Simulation summary

crystal; space group; theory; result
La4 S1 Sb2 Te1; No. 74; r2SCAN+rVV10; electronic density of states N(EF) with SO coupling 0.40 per eV per atom
Ag3 Ba3 Pt2; No. 63; DFT (r2SCAN); electronic density of states N(EF) with SO coupling 0.27 per eV per atom
Hf1 Mg1 Rh1 Zn1; No. 216; DFT (r2SCAN); "electronic density of states N(EF) with SO coupling 0.54 per eV per atom; cohesive energy with SOC 4.10 eV/atom"
Bi3 Ni1; No. 62; r2SCAN+rVV10; electronic density of states N(EF) with SO coupling 0.46 per eV per atom
Hf6Fe5Co; Immm; DFT (r2SCAN); "electronic density of states N(EF) with SO coupling 0.34 per eV per atom; cohesive energy with SOC 5.51 eV/atom"
LaPtAu4; R3m; DFT (r2SCAN); electronic density of states N(EF) with SO coupling 0.56 per eV per atom
Au6 Hf1 Nb2; No. 166; DFT (r2SCAN); electronic density of states N(EF) with SO coupling 0.32 per eV per atom
P6 Pa2 Pu3 Th1; No. 12; DFT (r2SCAN); electronic density of states N(EF) with SO coupling 0.75 per eV per atom
In3 Ir1 La3 Sn2; No. 189; DFT (r2SCAN); electronic density of states N(EF) with SO coupling 0.27 per eV per atom
Au1 Pt2 Zn3 Zr3; No. 189; DFT (r2SCAN); electronic density of states N(EF) with SO coupling 0.58 per eV per atom
Ca2Pd4GaSn3; P-4m2; DFT (r2SCAN); electronic density of states N(EF) with SO coupling 0.51 per eV per atom
Ca1 Ga2 In2 Ir1; No. 51; DFT (r2SCAN); electronic density of states N(EF) with SO coupling 0.21 per eV per atom
UAl3C3; P63/mmc; DFT (r2SCAN); electronic density of states N(EF) with SO coupling 0.21 per eV per atom
Pt1 Te6 V2; No. 12; r2SCAN+rVV10; electronic density of states N(EF) with SO coupling 0.59 per eV per atom
Pd1 Te1 Y2; No. 166; r2SCAN+rVV10; electronic density of states N(EF) with SO coupling 0.64 per eV per atom
Au1 P1 Sr1; No. 194; DFT (r2SCAN); electronic density of states N(EF) with SO coupling 0.05 per eV per atom
Al3 Ba5 In2 Sn1; No. 187; DFT (r2SCAN); electronic density of states N(EF) with SO coupling 0.37 per eV per atom
In4GeSb2Po; I-42m; r2SCAN+rVV10; electronic density of states N(EF) with SO coupling 0.00 per eV per atom
Ba4PdBi; C2/c; DFT (r2SCAN); electronic density of states N(EF) with SO coupling 0.65 per eV per atom
As4 Ir2 Sr3; No. 12; DFT (r2SCAN); electronic density of states N(EF) with SO coupling 0.39 per eV per atom
Bi1 In2 Pd8; No. 123; DFT (r2SCAN); electronic density of states N(EF) with SO coupling 0.26 per eV per atom
Au2 Ga1 Pd6; No. 136; DFT (r2SCAN); electronic density of states N(EF) with SO coupling 0.42 per eV per atom
Hf3 Ir4 Mg1; No. 166; DFT (r2SCAN); "electronic density of states N(EF) with SO coupling 0.65 per eV per atom; cohesive energy with SOC 6.59 eV/atom"
Al3 Ir1 Mg2; No. 166; DFT (r2SCAN); "electronic density of states N(EF) with SO coupling 0.32 per eV per atom; cohesive energy with SOC 3.86 eV/atom"
La6 P3 S2 Te1; No. 12; r2SCAN+rVV10; electronic density of states N(EF) with SO coupling 0.39 per eV per atom
Ba2Pd3CuSn4; P-4m2; DFT (r2SCAN); electronic density of states N(EF) with SO coupling 0.50 per eV per atom
As3 Pd4 Sn1 Sr2; No. 115; DFT (r2SCAN); electronic density of states N(EF) with SO coupling 0.56 per eV per atom
Ba1 Bi2 S1 Sc2; No. 123; r2SCAN+rVV10; electronic density of states N(EF) with SO coupling 0.40 per eV per atom
Ta3Fe7NiPt; P3m1; DFT (r2SCAN); "electronic density of states N(EF) with SO coupling 0.99 per eV per atom; cohesive energy with SOC 5.51 eV/atom"
Ag6 Au6 Ca1; No. 71; DFT (r2SCAN); electronic density of states N(EF) with SO coupling 0.28 per eV per atom
Mg2Pd3Au3; Pmmm; DFT (r2SCAN); electronic density of states N(EF) with SO coupling 0.22 per eV per atom
Hf1 Nb1 Pd1 Ti1; No. 99; DFT (r2SCAN); electronic density of states N(EF) with SO coupling 0.80 per eV per atom